crystal  space group  system  functional  remark  result
molybdenum (Mo)  No. 229  vacancy-mediated migration of hafnium, substituting for Mo, as a complex with a vacant Mo site  RPBE on r2SCAN geometries  not checked against measurements  migration barrier (in all three dimensions) 1.27 eV; top of the highest hop in which the guest moves (above the lowest guest-vacancy pair) 0.85 eV; solute-vacancy binding energy (positive if they attract) 0.10 eV
beta-silicon nitride  No. 176  interstitial tin diffusion, path: the lowest for long-range travel along one line, charge +2  HSE06 hybrid DFT  not checked against measurements  migration barrier 0.09 eV; migration volume (positive if pressure raises the barrier) 0.2 Å³; slope of the migration barrier with tensile biaxial strain in the (001) plane -12 meV/%; slope of the migration barrier with tensile strain under uniaxial stress along [100] -3 meV/%
diffusion of the Ru self-interstitial along the Σ7 (321)[-111] symmetric tilt grain boundary in CsCl-type RuAl  -  -  DFT (PBEsol)  not checked against measurements; may depend on the cell's width  migration barrier (along [1-45]) 1.66 eV; migration barrier in the easiest direction minus the bulk's 0.34 eV; migration barrier in the easiest direction minus the bulk's, plus the segregation energy -3.30 eV
diffusion of the Si self-interstitial along the (114)[1-10] symmetric tilt grain boundary in C11b WSi2  -  -  RPBE  not checked against measurements; may depend on the cell's width  migration barrier (along [22-1]) 1.18 eV; migration barrier in the easiest direction minus the bulk's -0.17 eV; migration barrier in the easiest direction minus the bulk's, plus the segregation energy -4.06 eV
single Ta adatom on the Si-terminated (10-10) surface of C40-TaSi₂  -  outermost atoms shifted to the lowest-energy configuration found without enlarging the as-cut cell  r2SCAN meta-GGA  this method missed its lab check on pure metals' adatoms; its lowest form is Ta on Si's site plus Si adatom; a lower path may exist; may not be converged with the cell's size; uses lower magnetic states in which it wasn't relaxed; this form of the face wouldn't be stable in equilibrium  migration barrier (along [010]) 1.51 eV; activation energy of diffusion, formation plus migration (along [010], stoichiometric crystal at 300 °C) 3.23 eV; saddle-point energy relative to the unreconstructed defect (along [010]) 0.95 eV
diffusion of the Sc vacancy along the coincidence interface of Al3Sc(111) with N-terminated TiN(111)  -  1:4 supercell match, relative rotation 0°, with the strain (-3.4% and -3.4%) applied to TiN  RPBE  the same calculation in r2SCAN missed its lab check; an idealized interface  migration barrier (along [10-1]) 2.41 eV; migration barrier (along [-12-1]) 2.41 eV; migration barrier in the easiest direction minus the bulk's -0.82 eV; migration barrier in the easiest direction minus the bulk's, plus the segregation energy -1.26 eV
germanium-I  -  interstitial hydrogen diffusion, path: the lowest for long-range travel, charge +1  HSE06 hybrid DFT  -  migration barrier 0.61 eV
intermetallic IrAl  No. 221  Irᵢ  DFT (PBEsol)  the same calculation in r2SCAN missed its lab check on diffusion in compounds  migration barrier 0.45 eV
molybdenum mononitride (MoN)  No. 62  vacancy-mediated migration of aluminum, Mo-site substitution plus Mo vacancy, b < c < a cell convention  RPBE on r2SCAN geometries  not checked against measurements; the perfect host can distort, which makes this less sure; a structure wasn't relaxed in its final electronic state; activation energies built on it missed their lab check  migration barrier (along [010]) 2.73 eV; upper bound on the migration barrier (within the (100) plane) 3.06 eV; upper bound on the migration barrier (in all three dimensions) 3.30 eV; top of the highest hop in which the guest moves (above the lowest guest-vacancy pair) 1.56 eV
nickel monoaluminide (NiAl)  No. 221  vacancy-mediated migration of gold, substituting for Al, as a complex with a vacant Al site  PBEsol on r2SCAN geometries  not checked against measurements; activation energies built on it missed their lab check  migration barrier (in all three dimensions) 2.66 eV; top of the highest hop in which the guest moves (above the lowest guest-vacancy pair) 2.66 eV
molybdenum phosphide (MoP)  No. 187  vacancy-mediated migration of aluminum, substituting for P, as a complex with a vacant P site  PBEsol on r2SCAN geometries  not checked against measurements; activation energies built on it missed their lab check  migration barrier (within the (001) plane) 1.91 eV; upper bound on the migration barrier (in all three dimensions) 4.91 eV; top of the highest hop in which the guest moves (above the lowest guest-vacancy pair) 1.30 eV
platinum dialuminide (PtAl₂)  No. 225  paired Pt and Al vacancies  DFT (PBEsol)  the same calculation in r2SCAN missed its lab check on diffusion in compounds  migration barrier 0.96 eV; activation energy of diffusion, formation plus migration (stoichiometric crystal at 300 °C) 4.39 eV
W  Pm-3n  Cu migration by the vacancy mechanism, on W's site, paired with a vacancy of W  r2SCAN meta-GGA  not checked against measurements  migration barrier (in all three dimensions) 3.08 eV; top of the highest hop in which the guest moves (above the lowest guest-vacancy pair) 2.60 eV; solute-vacancy binding energy (positive if they attract) 0.17 eV
adsorbed Ru atom on Al-terminated Ru₂Al₃(101) (Os₂Al₃ type)  -  unreconstructed surface, lowest-energy termination  DFT (PBEsol)  the same calculation in r2SCAN missed its lab check on pure metals' adatoms; its lowest form is Ru on Al's site plus Al adatom; uses lower magnetic states in which it wasn't relaxed; this ideal face wouldn't be stable in equilibrium  migration barrier (along [010]) 1.15 eV; activation energy of diffusion, formation plus migration (along [010], stoichiometric crystal at 300 °C) 2.49 eV; saddle-point energy relative to the unreconstructed defect (along [010]) 0.91 eV; migration barrier (across [010]) 2.25 eV; activation energy of diffusion, formation plus migration (across [010], stoichiometric crystal at 300 °C) 3.60 eV; saddle-point energy relative to the unreconstructed defect (across [010]) 2.02 eV
tantalum (Ta)  No. 229  tantalum-vacancy-assisted migration of tantalum-site aluminum, path: the lowest for long-range travel  RPBE  -  migration barrier 0.80 eV
titanium nitride (TiN)  No. 225  vacancy-mediated migration of platinum, substituting for N, as a complex with a vacant N site  r2SCAN meta-GGA  not checked against measurements; activation energies built on it missed their lab check  migration barrier (in all three dimensions) 3.50 eV; top of the highest hop in which the guest moves (above the lowest guest-vacancy pair) 1.82 eV
quartz (silica)  No. 154  interstitial iron diffusion, path: the lowest for long-range travel along one line, charge +1  DFT (PBEsol)  not checked against measurements  migration barrier 0.14 eV; migration volume (positive if pressure raises the barrier) -4.5 Å³
CuAl2  I4/mcm  Cr migration by the vacancy mechanism, on Al's site, paired with a vacancy of Al  PBEsol on r2SCAN geometries  not checked against measurements; an upper bound; activation energies built on it missed their lab check  migration barrier (within the (110) plane) 0.98 eV; upper bound on the migration barrier (in all three dimensions) 1.75 eV; top of the highest hop in which the guest moves (above the lowest guest-vacancy pair) 0.93 eV
dititanium nitride (Ti₂N)  No. 136  interstitial silicon diffusion  optB86b-vdW on r2SCAN geometries  not checked against measurements; a lower, disordered structure isn't counted  migration barrier (along [001]) 0.18 eV; migration barrier (in all three dimensions) 2.43 eV; solution energy at the highest saddle (against bulk Si) 3.10 eV; energy of the true interstitial above the lowest form, where it takes a host atom's site 0.00 eV; migration barrier as a true interstitial, never resting on a host atom's site 0.18 eV
vanadium trialuminide (Al₃V)  No. 139  substitutional V on the Al sublattice paired with a single Al vacancy, D0₂₂ phase  r2SCAN meta-GGA  this method missed its lab check on diffusion in compounds; uses lower magnetic states in which it wasn't relaxed  migration barrier (in the basal plane) 1.14 eV; activation energy of diffusion, formation plus migration (in the basal plane, stoichiometric crystal at 300 °C) 4.21 eV; migration barrier counted from the lowest metastable state on its path (in the basal plane) 0.69 eV; migration barrier (along c) 1.37 eV; activation energy of diffusion, formation plus migration (along c, stoichiometric crystal at 300 °C) 4.45 eV
IGZO (InGaZnO₄)  No. 10  interstitial germanium diffusion, with its cations ordered, path: the lowest for long-range travel along one line, charge +2  r2SCAN meta-GGA  not checked against measurements  migration barrier 1.57 eV
tantalum nitride Ta₄N₃  No. 139  vacancy-mediated migration of nickel, alloy with ordered site occupancy, diffusing atom at a Ta lattice site, forming a pair with a missing Ta atom  HSE06 on r2SCAN geometries  not checked against measurements; a hybrid on so coarse a k-mesh is unreliable in a metal; activation energies built on it missed their lab check  migration barrier (within the (001) plane) 4.66 eV
zinc-blende AlAs  F-43m  Si migration by the vacancy mechanism, path: the lowest for long-range travel, on Al's site, paired with a vacancy of Al, charge -2  HSE06 hybrid DFT  not checked against measurements  migration barrier 2.42 eV; migration volume (positive if pressure raises the barrier) -3.1 Å³; slope of the migration barrier with tensile biaxial strain in the (001) plane (minimum over orientations) -37 meV/%; slope of the migration barrier with tensile biaxial strain in the (001) plane (maximum over orientations) 120 meV/%; slope of the migration barrier with tensile strain under uniaxial stress along [110] (minimum over orientations) -22 meV/%; slope of the migration barrier with tensile strain under uniaxial stress along [110] (maximum over orientations) 60 meV/%
yttrium monosilicide (YSi)  No. 63  Y_Si-V_Si pair  r2SCAN meta-GGA  this method missed its lab check on diffusion in compounds; a lower path may exist; uses lower magnetic states in which it wasn't relaxed  migration barrier (along b) 4.13 eV; activation energy of diffusion, formation plus migration (along b, stoichiometric crystal at 300 °C) 9.38 eV